First-principles data

compound  symmetry  method  largest sphere-integrated spin magnetic moment [μ_B]  energy change from the most favourable altermagnetic order to the most favourable competing order [meV per magnetic atom]
orthorhombic CrO (chromium(II) oxide)  Cccm, orthorhombic  r2SCAN+U  2.87  -226